Simulation summary

Task: estimate the HSE06 result for V_O with added H near the a-SiO2/a-InGaZnO4 interface (model 2) (distance from interface 2 into the amorphous SiO2: 1.8 Å) (remark: one site in one model; the passivant doesn't stay bonded at the defect; its depth differs with its charge; not checked against measurements).
Answer: Eb(H) referenced to H interstitial 5.0 Å inside a-SiO2, bound > 0, EF = EV of a-InGaZnO4 0.26 eV and binding energy (positive if bound) relative to interstitial H 5.0 Å into the amorphous SiO2, Fermi level at mid-gap of amorphous InGaZnO4 0.26 eV